Calculated properties

Task: estimate the ωB97M-V/SMD//B3LYP-D4 with no outer waters result for the aqueous conversion of [In(C7H6N2)(OH)(H2O)4]²⁺ (octahedral, singlet, ligand bound by 1 ring N, protonated at ring N) to [In(C7H6N2)(OH)(H2O)5]²⁺ (pentagonal bipyramidal, singlet, ligand bound by 1 ring N, protonated at ring N) (balanced by liquid water; ligand, in any protonation state: benzimidazole) (remark: not checked against measurements).
Answer: standard Gibbs energy change at 25 °C 15.9 kJ/mol

Task: estimate the LC-ωPBE-D3(BJ)/SMD//B3LYP-D4 with no outer waters result for the aqueous conversion of [In(C3H2O4)2(H2O)2]⁻ (octahedral, singlet, ligand bound by 4 carboxyl O) to [In(C3H2O4)2(H2O)3]⁻ (octahedral, singlet, ligand bound by 3 carboxyl O) (balanced by liquid water; ligand, in any protonation state: malonate) (remark: not checked against measurements; a structure keeps a stray imaginary mode).
Answer: standard Gibbs energy change at 25 °C 27.5 kJ/mol

Task: estimate the PBE0-D3(BJ)/SMD//B3LYP-D4 with no outer waters result for the aqueous conversion of [Fe(C2O4)(H2O)4] (octahedral, quintet, ligand bound by 2 carboxyl O) to [Fe(C2O4)(H2O)3] (trigonal bipyramidal, quintet, ligand bound by 2 carboxyl O) (balanced by liquid water; ligand, in any protonation state: oxalate) (remark: not checked against measurements).
Answer: standard Gibbs energy change at 25 °C 8.3 kJ/mol

Q: What does ωB97M-V/SMD//B3LYP-D4 with 12 explicit outer waters and a learned potential's vibrations give for the aqueous conversion of [TaOF3(OH)(H2O)]⁻ (octahedral, singlet) to [TaF3(OH)3]⁻ (octahedral, singlet) (equation balanced using liquid H2O) (remark: not checked against measurements; unsure by about 10 kJ/mol)?
A: The standard Gibbs energy change at 25 °C is 15.0 kJ/mol.